At the DFT-r2SCAN level, a random mixed crystal of Y0.267Zr0.733N (Fm-3m) shows a volume of 12.6 Å^3/atom.

At the r²SCAN+U+rVV10 level, monoclinic ClCrI2 (C2/m) shows a volume of 31.4 Å^3/atom.

At the DFT-r2SCAN level, a random mixed crystal of Bi0.375Sc0.625VO4 (I4_1/amd) shows a volume of 12.7 Å^3/atom.

At the DFT-r2SCAN level, monoclinic S2Sc3Se2 (C2/m) shows a volume of 21.3 Å^3/atom.

According to DFT-r2SCAN, a random mixed crystal of ZrSiSe0.25S0.75 (P4/nmm) has a volume of 17.5 Å^3/atom.

At the DFT-r2SCAN level, a random mixed crystal of Sc0.5Ca0.5Cu2Si2 (I4/mmm) shows a volume of 15.2 Å^3/atom.

At the r²SCAN+rVV10 level, a random mixed crystal of In0.622Ga0.378Sb (F-43m) shows a volume of 32.2 Å^3/atom.

At the DFT-r2SCAN level, Ni3O4 (Fd-3m) shows a volume of 9.5 Å^3/atom.

At the DFT-r2SCAN level, YAl3N4 (Cm) shows a volume of 12.2 Å^3/atom.

According to r²SCAN+U, a random alloy of LuV0.375Ni0.625O3 (Pnma) has a volume of 10.7 Å^3/atom.

According to r²SCAN+rVV10, orthorhombic At2In (Pnna) has a volume of 44.8 Å^3/atom.

According to DFT-r2SCAN, a random mixed crystal of TiN0.267C0.733 (Fm-3m) has a volume of 9.9 Å^3/atom.

At the r²SCAN+rVV10 level, VTeS (R-3m) shows a volume of 22.3 Å^3/atom.

According to DFT-r2SCAN, a random alloy of Ba1.8Sr0.2CuO3 (Immm) has a volume of 16.8 Å^3/atom.

At the DFT-r2SCAN level, a random mixed crystal of Y0.75Sc0.25AlO3 (Pnma) shows a volume of 10.0 Å^3/atom.

According to r²SCAN+rVV10, HgNbS4 (P-1) has a volume of 23.4 Å^3/atom.

According to DFT-r2SCAN, a random mixed crystal of Nb5SeSb3 (I4/m) has a volume of 20.9 Å^3/atom.

At the DFT-r2SCAN level, a random alloy of MnAl0.25Ga0.75 (P4/mmm) shows a volume of 14.1 Å^3/atom.

According to r²SCAN+rVV10, orthorhombic F5Mn (Pnma) has a volume of 12.9 Å^3/atom.

At the DFT-r2SCAN level, a random mixed crystal of Sc2GeSiO7 (C2/m) shows a volume of 12.0 Å^3/atom.

According to r²SCAN+rVV10, a random alloy of Pb0.867Hg0.133Te (Fm-3m) has a volume of 33.7 Å^3/atom.

According to DFT-r2SCAN, a random alloy of BaTi0.905Sn0.095O3 (Pm-3m) (remark: The cell didn't keep the structure that is given, since the atoms of one kind of site moved 0.12 Å together, so its values are those of a distorted form) has a volume of 13.1 Å^3/atom.

At the DFT-r2SCAN level, rhombohedral Gd4O9Sr3 (R3) shows a volume of 16.7 Å^3/atom.

According to DFT-r2SCAN, cubic Fe6Sc12Sn (Im-3) has a volume of 19.8 Å^3/atom.

At the DFT-r2SCAN level, a random mixed crystal of Bi0.5La1.5Sn2O7 (Fd-3m) shows a volume of 14.0 Å^3/atom.

According to DFT-r2SCAN, tetragonal Mo2Ni9Zn (P4/mmm) has a volume of 11.4 Å^3/atom.

At the DFT-r2SCAN level, cubic Ca3N2 (Ia-3) shows a volume of 18.5 Å^3/atom.

At the r²SCAN+rVV10 level, GaAlF4 (C2/m) shows a volume of 13.0 Å^3/atom.

According to DFT-r2SCAN, NbPtBe (Pnma) has a volume of 13.6 Å^3/atom.

According to r²SCAN+U, a random mixed crystal of LaSc0.375Ti0.625O3 (Pnma) has a volume of 12.9 Å^3/atom.

At the r²SCAN+rVV10 level, rhombohedral Ge2PdTe4 (R-3m) shows a volume of 26.6 Å^3/atom.

According to r²SCAN+rVV10, orthorhombic BrPaSe (Pmmn) has a volume of 29.9 Å^3/atom.